DFT results

Calculations on the reaction Mo(CO)6 → Mo(CO)5* + CO* at a full inhibitor layer of hexanethiol (bound by HexSH → C6H13S* + ½ H2; 5.6 per nm²), less one molecule per cell, on TiN(100) (clean surface) (supercell area of 1.78 nm²) with rev-vdW-DF2//r2SCAN+rVV10 (remark: not checked against measurements; from a constrained structure, not a true saddle) yield an ETS relative to the separated reactants of 6.38 eV, an activation barrier from the adsorbed state of 6.81 eV and an inhibitor-induced shift in transition-state energy (inhibited minus uninhibited surface, each at its best site) of 6.95 eV.
With ωB97M-V//r2SCAN+rVV10, we obtain for the reaction O-H* + GaMe3 → O-GaMe2* + CH4 (GaMe3 = trimethylgallium) at a full inhibitor layer of butanethiol (bound by BuSH + OH* → C4H9S* + H2O; 3.3 per nm²), less one molecule per cell, on a-HfO2 with a surface OH coverage of 6.7 per nm² (supercell area of 1.19 nm²) (remark: not checked against measurements; one patch of a glass that a learned potential made) an ETS relative to the separated reactants of 0.03 eV, an activation barrier from the adsorbed state of 1.07 eV, an inhibitor-induced shift in transition-state energy (inhibited minus uninhibited surface, each at its best site) of 0.40 eV, a reaction energy from the separated reactants to the adsorbed products of -1.04 eV and a ΔE_rxn (separated reactants → separated products) of -0.89 eV.